Simulation summary

Formula	System	Functional	Remark	Ga 2p3/2 XPS peak position on a binding-energy scale zeroed at the adsorbate-free surface's vacuum level and calibrated with one measured line [eV]
clean surface of InGaZnO<sub>4</sub> in the amorphous phase	surface Ga atom (bonded to 4 O, and to S of the adsorbate; 1.7 Å below the adsorbate-free surface's top heavy atom) beside intact adsorbed EtSH, at a coverage of 0.86/nm²	r²SCAN ΔSCF on r²SCAN+rVV10 geometries	its lab check passed, but had no case like this; one small patch, and a learned potential made the glass; its calibration, in a metal, may not carry over; at best metastable, as a reacted form is lower	1122.80